Simulation summary

Al7P2Bi3Sb2 [R3m] by r2SCAN meta-GGA => lowest optical phonon at the zone centre (negative if imaginary) 26.72 cm⁻¹
delta′-NbN [P63/mmc], +0.8% uniaxial strain along [0001] by DFT-LDA => lowest optical phonon at the zone centre (negative if imaginary) 185.9 cm⁻¹
MoB3 [R-3m] by CHGNet 0.3.0 (machine-learned potential) => lowest optical phonon at the zone centre (negative if imaginary) 115.0 cm⁻¹
Ga3GeSe2 [Immm] by PET-OMAD-S (machine-learned potential) => lowest optical phonon at the zone centre (negative if imaginary) 23.93 cm⁻¹
In2Ag2STe3 [C2], under 1.5 GPa by HSE06 hybrid DFT => lowest optical phonon at the zone centre (negative if imaginary) 28.49 cm⁻¹
BaLaPt2Bi2 [P-3m1] by DFT (PBEsol) => lowest optical phonon at the zone centre (negative if imaginary) 29.74 cm⁻¹
PbLaSbO6 [P312] by PET-MAD-S 1.6 (machine-learned potential) => lowest optical phonon at the zone centre (negative if imaginary) 92.39 cm⁻¹, mean lattice thermal conductivity at 300 K 6.074 W/(m K), lattice thermal conductivity across the c axis at 300 K 6.540 W/(m K), lattice thermal conductivity along the c axis at 300 K 5.142 W/(m K), mean lattice thermal conductivity at 300 K with a single isotope of each element 6.084 W/(m K)
ZrCuGa2 [P4/mmm], at 1.5 GPa by r2SCAN meta-GGA => lowest optical phonon at the zone centre (negative if imaginary) 92.63 cm⁻¹
ScLuRb2S4 [P2/m] by r2SCAN+D3(BJ)-ATM => lowest optical phonon at the zone centre (negative if imaginary) 66.81 cm⁻¹, mean electronic relative permittivity 4.858, long-wavelength refractive index (mean over directions) 2.204
In2Sc2YN5 [I4/mmm] by DFT (PBEsol) => lowest optical phonon at the zone centre (negative if imaginary) 91.58 cm⁻¹
Al2ZnW [I-4m2], (001) biaxial strain, ε∥ = +2%, ε⊥ = 0 by r2SCAN meta-GGA => lowest optical phonon at the zone centre (negative if imaginary) 132.8 cm⁻¹
ethenetetracarbonitrile [P21/c], under 0.5 GPa by rVV10 => lowest optical phonon at the zone centre (negative if imaginary) 44.99 cm⁻¹